DFT results

barium chromium oxide BaCrO4 [I41/a, #88] by r2SCAN => formation energy -2.50 eV/atom; vs experimental value: BaCrO4 (Pnma): formation enthalpy -348.8 kcal/mol (298 K)